Within rev-vdW-DF2, Ti(CH3CH(CH3)O)4(NH3) adsorbed on N/Ti-terminated TiN(100) is found to have a net QTAIM charge on the adsorbate of -0.84 e, a change in work function due to adsorption of one adsorbate per 1.34 nm² of -1.17 eV and a highest harmonic vibrational frequency of the adsorbate of 3463 cm^-1. Within rev-vdW-DF2, cyclo[C(CHCH2)CHCHCHCH]* on Al/Co-terminated CoAl(110) is found to have a net QTAIM charge on the adsorbate of -1.16 e, a change in work function due to adsorption of one adsorbate per 0.91 nm² of -0.85 eV and a highest harmonic vibrational frequency of the adsorbate of 3065 cm^-1. Within r2SCAN+rVV10, tBuNH2 adsorbed on hydroxylated monoclinic ZrO2(-111), with 4.5 bridging OH per nm² (coverage 0.75 per nm², intact) is found to have a net atoms-in-molecules (Bader) charge on the adsorbate of 0.05 e and a ΔE_vac on adsorption of -0.42 eV. Within rev-vdW-DF2, CH3CH adsorbed on Al-terminated Al3Ti(110) is found to have a net QTAIM charge on the adsorbate of -1.46 e, a change in work function due to adsorption of one adsorbate per 1.4 nm² of -0.12 eV and a highest harmonic vibrational frequency of the adsorbate of 2988 cm^-1. InCl3 adsorbed on Ru(0001), with a quarter layer of O in hcp hollows (2×2) (coverage 0.99 per nm², intact) was studied in r2SCAN+rVV10 (remark: partly dissociated, with a bond stretched by over 18%; at best metastable, as a reacted form is lower in r2SCAN+rVV10), where its net atoms-in-molecules (Bader) charge on the adsorbate equals -0.42 e and its ΔΦ_ads equals 0.75 eV. Within r2SCAN+rVV10, atomic H adsorbed on bare wurtzite ZnO(10-10) (coverage of 0.75 × 10¹⁴ cm⁻²) (remark: a self-trapped state could be lower; the gap nearly closes, so it's sensitive to the cell and method) is found to have a net atoms-in-molecules (Bader) charge on the adsorbate of 0.58 e, a ΔE_vac on adsorption of -0.73 eV and an absolute net spin population of the adsorbate from Hirshfeld analysis of 0.01 μ_B. the CH2C(O)CHC(CH)O adsorbate on Rh(211) was studied in rev-vdW-DF2, where its net QTAIM charge on the adsorbate equals -0.89 e, its change in work function due to adsorption of one adsorbate per 1.07 nm² equals -0.09 eV and its highest harmonic vibrational frequency of the adsorbate equals 3103 cm^-1. Ta(HN(CH3)2)(N(CH3)2)(NH2) adsorbed on N-terminated ε-TaN(10-11) was studied in rev-vdW-DF2, where its net QTAIM charge on the adsorbate equals 0.09 e, its change in work function due to adsorption of one adsorbate per 1.12 nm² equals -1.44 eV and its highest harmonic vibrational frequency of the adsorbate equals 3386 cm^-1. Within rev-vdW-DF2, SiH3SiH2/C54-TiSi2(111) (Si-terminated) is found to have a net QTAIM charge on the adsorbate of -0.09 e, a change in work function due to adsorption of one adsorbate per 1.36 nm² of -0.20 eV and a highest harmonic vibrational frequency of the adsorbate of 2160 cm^-1. SiH3SiH2SiH2 adsorbate on CoSi2(111), Si-terminated was studied in rev-vdW-DF2 (remark: a pose with a barely broken bond is lower; some starts fell apart, so it may be short-lived), where its net QTAIM charge on the adsorbate equals 0.00 e, its change in work function due to adsorption of one adsorbate per 1.12 nm² equals 0.03 eV and its highest harmonic vibrational frequency of the adsorbate equals 2143 cm^-1. Within r2SCAN+rVV10, MoO2Cl2 on the fluorinated (111) surface of bixbyite In2O3 carrying 3.4 bridging F atoms per nm² (intact molecule, surface coverage 0.56 nm^-2) (remark: a bond of the surface opens) is found to have a net atoms-in-molecules (Bader) charge on the adsorbate of -0.03 e and a ΔE_vac on adsorption of 0.33 eV. the CH adsorbate on Mo(321) was studied in rev-vdW-DF2, where its net QTAIM charge on the adsorbate equals -1.01 e, its change in work function due to adsorption of one adsorbate per 1.11 nm² equals -0.07 eV and its highest harmonic vibrational frequency of the adsorbate equals 2891 cm^-1. Within r2SCAN+rVV10, PH3 adsorbed on hydroxylated monoclinic HfO2(001), with 7.6 bridging OH per nm² (coverage 0.95 per nm², intact) is found to have a net atoms-in-molecules (Bader) charge on the adsorbate of 0.08 e and a ΔE_vac on adsorption of -0.45 eV. Within r2SCAN+rVV10, GaCl3 adsorbed on Si(100)-(2×1), with one H on each dimer atom (coverage 0.85 per nm², intact) (remark: at best metastable, as a reacted form is lower in r2SCAN+rVV10) is found to have a net atoms-in-molecules (Bader) charge on the adsorbate of -0.14 e and a ΔE_vac on adsorption of 0.66 eV. AlH(N(CH3)3) adsorbed on Al/Rh-terminated RhAl(110) was studied in rev-vdW-DF2, where its net QTAIM charge on the adsorbate equals 1.25 e, its change in work function due to adsorption of one adsorbate per 1.01 nm² equals -2.35 eV and its highest harmonic vibrational frequency of the adsorbate equals 3041 cm^-1. SnEt4 adsorbed on bare Cu(111) (intact molecule, surface coverage 0.67 nm^-2) was studied in r2SCAN+rVV10, where its net atoms-in-molecules (Bader) charge on the adsorbate equals -0.08 e and its ΔΦ_ads equals -0.48 eV.